Calculated properties

Task: estimate the r²SCAN result for TaTiWMo5 in No. 107.
Answer: atomic volume 15.9 Å^3/atom

Q: What does PET-OMat-S (machine-learned potential) give for Ba2MgAg3Sn4 in No. 115?
A: The shear modulus (VRH average) is 18.93 GPa, the E_Hill is 49.99 GPa, the C11 is 71.78 GPa, the C12 is 25.43 GPa, the C13 is 39.57 GPa and the C33 is 64.57 GPa.

Task: estimate the r²SCAN result for Bi3AlO6 in No. 146 (9 GPa).
Answer: direction-averaged hole mass m_h (harmonic mean) 1.217 m_0

Q: What does SCAN give for InSiS3 in No. 162 (remark: doubtful: it includes the strain energy of another functional's geometry)?
A: The ΔH_f is -0.74 eV atom⁻¹.

Q: What does r²SCAN give for CoCu2 in No. 164?
A: The volumetric mass density is 9.111 g/cm3, the ⟨d_NN⟩ is 2.491 Å, the unit cell dimension a is 2.491 Å, the unit-cell edge length c is 6.307 Å and the average nearest-neighbor distance at the 12-coordinate Co site is 2.519 Å.

Task: estimate the GFN1-xTB (tight binding) result for ordered ZrS1.5Se0.5 in No. 42 (8 GPa).
Answer: density of states within about 0.2 eV of the Fermi energy 1.144 states/eV per atom

Q: What does LDA give for KRuBi2O6 in No. 146 ((0001) plane strained biaxially by -1.2%)?
A: The net spin moment is 0.05 μ_B/atom.

Q: What does r²SCAN give for Fe3As in No. 221?
A: The atomic volume is 12.7 Å^3/atom.

Q: What does MACE-MPA-0 (machine-learned potential) give for InAl2 in No. 139?
A: The C44 is 8.59 GPa, the Poisson's ratio (Voigt–Reuss–Hill average) is 0.408, the polycrystalline P-wave velocity is 3.599 km/s, the transverse sound velocity v_t of the polycrystalline aggregate is 1.418 km/s and the Θ_D (elastic) is 176.6 K.

Task: estimate the r²SCAN result for UCoP2 in No. 129.
Answer: net spin moment 0.62 μ_B/atom

Q: What does PBEsol+DMFT give for Cs2RuCl5Br in No. 107 (+1.5% strain along [100], no Poisson relaxation)?
A: The calculated E_g is 0.00 eV.

Q: What does PBEsol give for Hf4CrAlN2 in No. 187 (remark: doubtful)?
A: The volumetric mass density is 11.46 g/cm3, the ⟨d_NN⟩ is 2.381 Å, the unit cell dimension a is 3.128 Å, the unit-cell edge length c is 14.04 Å and the average nearest-neighbor distance at the 3-coordinate Hf site is 2.231 Å.